Task: estimate the r2SCAN result for a (0001) slab of rubidium sodium palladium phosphide (RbNa2Pd3P2) (space group R-3m) (remark: on (0001), S nearest to Na and Rb, H to P).
Answer: dissociation barrier of adsorbed H2S (r2SCAN) 0.04 eV and energy of the H2S dissociation transition state with the r2SCAN functional -0.51 eV